Calculated properties

Compound	Space group	System	Method	Remark	IP [eV]	lab value
SrV(AsO4)2(11-1) surface	#12	outermost layer O, subsurface As, O and O, from the bulk band edges	HSE06	-	8.5	-
Ba3MgNb2O9	P-3m1	(10-10) surface, ending in half a plane of BaMgO over 2 O, from the bulk band edges	r2SCAN	-	4.9	-
TbVO3	Pnma	(100) surface, ending in 2 O over Tb, from the bulk band edges	r2SCAN+U	4f levels left out	4.2	-
Ba5Ir2O10(010) surface	#20	outermost layer Ba (out of Ba3Ir2), subsurface O, 4 O, Ba2Ir2 (out of Ba3Ir2) and 2 O, from the bulk band edges	r2SCAN	-	2.8	-
Ca3MgSi2O8 (tricalcium magnesium disilicate)	#14	(001) surface, outermost layer O (out of CaO2), subsurface CaO (out of CaO2), Si, SiO2, Ca, CaO3, O, Mg, Mg, O, CaO3, Ca, SiO2, Si, CaO2, CaO2 and Si, from the bulk band edges	r2SCAN	-	6.2	-
K2S2O8	P-1	(010) surface, ending in O over K, from the bulk band edges	r2SCAN	-	7.4	-
SbO(AsO4)	P212121	(010) surface, ending in O over OAs, half a plane of O, O, Sb, O and O, from the bulk band edges	r2SCAN	-	11.5	-
La3InTe6(110) surface	#36	outermost layer Te, subsurface La, Te, Te, La, Te, In and LaTe, from the bulk band edges	HSE06	-	5.4	-
CaZrO3	R-3	(10-14) surface, ending in O over 2 O, from the bulk band edges	HSE06	-	7.6	-
TlAgTe	Pnma	(100) surface, ending in Te over Ag, from the bulk band edges	HSE06	-	5.2	-
Ca5SnTe6	C2/m	(131) surface, ending in Ca5SnTe6 over Ca5SnTe6, from the bulk band edges	r2SCAN+rVV10	-	4.7	-
rock salt lead telluride(111) surface	-	outermost layer half a layer of Pb, subsurface Te, from the bulk band edges	HSE06	-	4.3	PbTe (Fm-3m): ionisation energy 5 eV (photoemission threshold)
Sr2MgRhO6(001) surface	#87	outermost layer Sr2O2, subsurface MgRhO4, from the bulk band edges	HSE06	-	5.3	-
Nd2Pt2O7(100) surface	#227	outermost layer half a layer of Nd2Pt2, subsurface O, from the bulk band edges	r2SCAN	4f levels left out	3.6	-
Ba4MgSi2N6	Fddd	(001) surface, ending in Ba over Ba and 2 N, from the bulk band edges	r2SCAN	The ionisation energy lies outside the usual range, so it may be wrong	1.3	-
GdCuO2(01-15) surface	#166	outermost layer half a layer of Cu, subsurface GdO2, from the bulk band edges	HSE06	-	5.1	-
RbLiF2	C2/c	(110) surface, ending in Li over F, from the bulk band edges	r2SCAN	-	7.2	-
BaGe2F6(11-1) surface	#15	outermost layer F, subsurface Ge (out of GeF), F (out of GeF), F and Ge, from the bulk band edges	r2SCAN	-	7.1	-
MgZn2N2(10-11) surface	#164	outermost layer Zn, subsurface N, from the bulk band edges	HSE06	-	4.2	-
Ba2Nb2O7(130) surface	#36	outermost layer O, subsurface O and Ba, from the bulk band edges	HSE06	-	6.5	-
rutile tin dioxide(101) surface	-	outermost layer O, subsurface Sn, from the bulk band edges	r2SCAN	-	7.8	SnO2 (P42/mnm): ionisation energy 7.9 eV
TaRuAs(111) surface	#216	outermost layer Ta, subsurface Ru, from the bulk band edges	r2SCAN	-	4.1	-
Ga2AlSb3(116) surface	#119	outermost layer Ga2AlSb3, subsurface Ga2AlSb3, from the bulk band edges	r2SCAN+rVV10	-	4.8	-
BaCaCrF7(111) surface	#13	outermost layer F (out of 3 F), subsurface 4 F, 2 F (out of 3 F) and CrF, from the bulk band edges	HSE06	-	8.6	-
ordered MgTe0.75S0.25(100) surface	#31	outermost layer Mg2TeS, subsurface Mg, from the bulk band edges	r2SCAN+rVV10	-	6.0	-
SiP2O7 (silicon pyrophosphate)	#176	(11-20) surface, outermost layer half a layer of O, subsurface half a layer of O and O, from the bulk band edges	HSE06	-	11.8	-
Sc2Si9B36C(20-1) surface	#8	outermost layer half a layer of Sc, subsurface Si, from the bulk band edges	HSE06	-	5.5	-
Al4GeO8(71-1) surface	#12	outermost layer Al4GeO8, subsurface Al4GeO8, from the bulk band edges	r2SCAN	-	8.5	-
Sr6Y2Al4O15(100) surface	#5	outermost layer O, subsurface SrYO and Al, from the bulk band edges	r2SCAN	-	4.7	-
chalcopyrite BeSnAs2(101) surface	#122	outermost layer As, subsurface Sn, from the bulk band edges	HSE06	-	4.8	-
CsBa2Cr2F11(101) surface	#139	outermost layer half a layer of Cs, subsurface 2 F, from the bulk band edges	HSE06	-	6.9	-
K3LiP2O7(010) surface	#20	outermost layer Li, subsurface half a layer of K and 2 O, from the bulk band edges	r2SCAN	-	5.0	-